First-principles data

At the r2SCAN level, the (1-20) surface of LiAl(PO4)(OH) [P-1] shows a surface energy per unit area of 1.02 J/m^2.

According to r2SCAN+rVV10, the (011) face of Mg(NH<sub>3</sub>)<sub>2</sub>Cl<sub>2</sub> [No. 74] has a surface energy per unit area of 0.20 J/m^2.

At the r2SCAN level, the (001) face of ZrS [No. 129] shows a surface energy per unit area of 0.35 J/m^2.

According to r2SCAN, the (310) face of MgGa [No. 88] has a surface energy per unit area of 0.70 J/m^2.

According to r2SCAN, the (112) face of HfWSi [No. 62] has a surface energy per unit area of 2.56 J/m^2.

At the r2SCAN level, the (12-32) face of Ni<sub>4</sub>TiGeO<sub>8</sub> [No. 160] (remark: may be polar) shows a surface energy per unit area of 1.29 J/m^2.

According to r2SCAN, the (10-10) face of Zr<sub>3</sub>TiPb<sub>2</sub>N<sub>2</sub> [No. 156] has a surface energy per unit area of 1.27 J/m^2.

According to r2SCAN, the (331) face of Mn<sub>2</sub>VGe [No. 225] has a surface energy per unit area of 1.64 J/m^2.

According to r2SCAN, the (101) surface of Ra4Ta4O11 [P4/mmm] (remark: perhaps lowered by a distortion) has a surface energy per unit area of 1.12 J/m^2.

According to r2SCAN, the (310) face of MnCo [No. 221] has a surface energy per unit area of 2.33 J/m^2.

At the r2SCAN level, the (110) face of Mn<sub>4</sub>Al<sub>11</sub> [No. 2] shows a surface energy per unit area of 1.47 J/m^2.

At the r2SCAN level, the (20-21) face of Li<sub>2</sub>Pd [No. 191] shows a surface energy per unit area of 0.82 J/m^2.